Task: estimate the PBEsol result for a (010) film of Sc2ZrNiAu2Al3 (about 12 Å thick ({10-10} on the underlying hexagonal axes), with Cu for the outermost Au).
Answer: mean nearest-neighbor separation 2.591 Å, thickness excluding van der Waals radii 10.76 Å and d_NN between a substituted site and the rest of the film 2.626 Å

Q: What does vdW-DF-cx give for the (10-10) surface of Ca3Bi2Sb in P63/mcm, No. 193 (21.5 Å film) (remark: doubtful: it includes the strain energy of another functional's geometry)?
A: The surface energy is 0.76 J m⁻².

Q: What does r²SCAN+D3(BJ) give for Pt8TeSe7 in R3m?
A: The density ρ is 11.64 g cm⁻³, the mean nearest-neighbor separation is 2.448 Å, the lattice constant a is 7.535 Å, the cell length c is 19.50 Å, the avg. distance from Te to its 3 NNs is 2.570 Å and the avg. distance from Se to its 3 NNs is 2.442 Å.

Q: What does PBEsol give for the (110) surface of IrRhZnGa in F-43m (4.2 Å film)?
A: The electron work function is 4.96 eV.

Q: What does LDA give for Y_Nb (site 1 of 2) in HfNb2Si2C5 in Cm, No. 8 (1 in 6)?
A: The average DOS within approximately ±0.4 eV of the Fermi level is 0.336 states/eV per atom.

Q: What does mBEEF give for Au4Ag5 in I4/mmm, No. 139?
A: The average DOS within approximately ±0.2 eV of the Fermi level is 0.264 states/eV per atom.

Q: What does HSEsol give for Pt3NiCuAl7 in Amm2, No. 38?
A: The average DOS within approximately ±0.4 eV of the Fermi level is 0.279 states/eV per atom.

Q: What does PBEsol give for Pt7Ag5 in P2/m?
A: The lowest Γ-point phonon frequency excluding acoustic modes (imaginary reported as negative) is 73.08 cm-1.